{"compound": "BiIn2AlSe6", "space_group": "C2/c, monoclinic", "method": "r2SCAN+rVV10", "hole DOS effective mass [m0]": 3.4, "effective density of states in the valence band at 300 K [per cm³]": 1.6e+20, "energy offset between the first and second valence bands [eV]": 0.00}
{"compound": "C4H3Cl4O4Rb", "space_group": "P-1", "method": "r2SCAN+rVV10", "hole DOS effective mass [m0]": 8.7, "effective density of states in the valence band at 300 K [per cm³]": 6.5e+20, "energy offset between the first and second valence bands [eV]": 0.00}